* trigonal Mo₃Pt₂NiSi₃ in P3m1, trigonal: LDA density of states within about 0.2 eV of the Fermi energy 0.607 states/eV per atom
* tetragonal Pd₅PbP in P4/mmm, tetragonal: LAK density of states within about 0.2 eV of the Fermi energy 0.426 states/eV per atom
* rhombohedral Ba₂Pd₆SiAs in R-3m, rhombohedral: r2SCAN density of states within about 0.2 eV of the Fermi energy 0.403 states/eV per atom, shear modulus (VRH average) 25.52 GPa, Young's modulus E in the Hill approximation 70.22 GPa, elastic tensor component C11 141.4 GPa, elastic tensor component C12 73.62 GPa, elastic tensor component C13 72.05 GPa
* orthorhombic Zr₄IrRhCo₂ in Amm2, orthorhombic: r2SCAN density of states within about 0.2 eV of the Fermi energy 0.465 states/eV per atom
* monoclinic LaNiAl in C2/m, monoclinic, +2.25% shear strain between [010] and [100]: r2SCAN+rVV10 density of states within about 0.2 eV of the Fermi energy 0.446 states/eV per atom, E_strain 1.823 meV per atom, shear stress 1.258 GPa
* InGaSb2 in R-3m: PBEsol+D3 density of states within about 0.2 eV of the Fermi energy 0.591 states/eV per atom, average band velocity magnitude at EF 8.826 10⁵ m/s
* SrPd2GaAl in I-4m2: PBEsol density of states within about 0.2 eV of the Fermi energy 0.499 states/eV per atom
* monoclinic TiNi₅ in C2/m, monoclinic: r2SCAN+rVV10 density of states within about 0.2 eV of the Fermi energy 1.008 states/eV per atom, energy difference ΔE with respect to the Cmmm phase 14.56 meV per atom
* cubic HgS in Pm-3m, cubic, on the lattice of PbS: rSCAN density of states within about 0.2 eV of the Fermi energy 1.141 states/eV per atom, average band velocity magnitude at EF 3.502 10⁵ m/s
* alpha-NbPt₃, +1% biaxial strain in the (100) plane, other dimensions held: PBEsol density of states within about 0.2 eV of the Fermi energy 0.609 states/eV per atom, E_strain 5.896 meV per atom, ⟨σ∥⟩ (tension positive) 6.176 GPa
* ZrNbGe2 in P-6m2, at 5 GPa: r2SCAN density of states within about 0.2 eV of the Fermi energy 0.493 states/eV per atom, average band velocity magnitude at EF 5.491 10⁵ m/s
* trigonal VPt₂S₆ in P-3m1, trigonal, at 8 GPa: rev-vdW-DF2+SOC density of states within about 0.2 eV of the Fermi energy 0.305 states/eV per atom, maximum site-projected spin moment 1.236 μ_B, maximum absolute site-resolved orbital moment m_orb 0.026 μ_B
* cubic YP in Fm-3m, cubic: MS-B86bl density of states within about 0.2 eV of the Fermi energy 0.081 states/eV per atom
* orthorhombic NbRu₄Al₃ in Cmmm, orthorhombic, +0.8% biaxial strain in the (100) plane: rMS-RPBEl density of states within about 0.2 eV of the Fermi energy 0.447 states/eV per atom
* Pd2AgAuZn in Cmcm: WC density of states within about 0.2 eV of the Fermi energy 0.286 states/eV per atom
* hexagonal CaLa₂Zn₆ in P6/mmm, hexagonal, -1.5% uniaxial strain along [0001]: r2SCAN density of states within about 0.2 eV of the Fermi energy 0.650 states/eV per atom, E_strain 0.860 meV per atom, uniaxial stress (tension positive) -0.577 GPa
* monoclinic Sr₂Mn₂CP₂ in C2/m, monoclinic: r2SCAN (remark: doubtful: the average over energy may be far from the value at the Fermi level itself, and can even change the other way) density of states within about 0.2 eV of the Fermi energy 0.605 states/eV per atom
* tetragonal Ti₃Ru₂Fe in P4/mmm, tetragonal, at 6 GPa: MS2 density of states within about 0.2 eV of the Fermi energy 0.231 states/eV per atom
* orthorhombic WAs₂ in Cmc2₁, orthorhombic: OFR2 density of states within about 0.2 eV of the Fermi energy 0.199 states/eV per atom, energy difference ΔE with respect to the C2/m phase 53.57 meV per atom
* NiCu3Al in I4mm, at 7.5 GPa: LDA density of states within about 0.2 eV of the Fermi energy 0.414 states/eV per atom
* hexagonal MgZnSi in P6₃/mmc, hexagonal: LDA density of states within about 0.2 eV of the Fermi energy 0.229 states/eV per atom
* rhombohedral SrCu in R-3m, rhombohedral: PBEsol density of states within about 0.2 eV of the Fermi energy 0.560 states/eV per atom, average band velocity magnitude at EF 4.771 10⁵ m/s
* Sn2ZrSeTe5 in P3m1: vdW-DF3-opt2 density of states within about 0.2 eV of the Fermi energy 0.337 states/eV per atom
* rhombohedral Rh₂NiAl₄ in R-3m, rhombohedral, -4.5% biaxial strain in the (0001) plane, other dimensions held: HSE06 density of states within about 0.2 eV of the Fermi energy 0.182 states/eV per atom, E_strain 82.49 meV per atom, ⟨σ∥⟩ (tension positive) -23.09 GPa
* BaAg2As2 in I4/mmm, on the lattice of BaMn2As2: AM05 density of states within about 0.2 eV of the Fermi energy 0.481 states/eV per atom
* rhombohedral C₂GeSi in R3m, rhombohedral, at 2 GPa: rev-vdW-DF2 density of states within about 0.2 eV of the Fermi energy 0.246 states/eV per atom
* Nb3Ag2 in P63/mmc: revTPSS density of states within about 0.2 eV of the Fermi energy 0.832 states/eV per atom
* monoclinic Hf₂WS₄Se₂ in Cm, monoclinic: rev-vdW-DF2 density of states within about 0.2 eV of the Fermi energy 0.441 states/eV per atom
* tetragonal Ni₂AuIn in P4/mmm, tetragonal, +1.5% biaxial strain in the (100) plane: LDA density of states within about 0.2 eV of the Fermi energy 0.334 states/eV per atom, average band velocity magnitude at EF 3.634 10⁵ m/s
* B1 CrC, -1% biaxial strain in the (001) plane: PBEsol density of states within about 0.2 eV of the Fermi energy 1.070 states/eV per atom, average band velocity magnitude at EF 2.886 10⁵ m/s, E_strain 3.713 meV per atom, ⟨σ∥⟩ (tension positive) -7.546 GPa
* tetragonal LaRhSiP in P4/nmm, tetragonal: TM density of states within about 0.2 eV of the Fermi energy 0.406 states/eV per atom
* UCd in P4/mmm: r2SCAN density of states within about 0.2 eV of the Fermi energy 1.361 states/eV per atom, average band velocity magnitude at EF 3.595 10⁵ m/s, degree of spin polarisation around EF 36.15 %, maximum site-projected spin moment 1.972 μ_B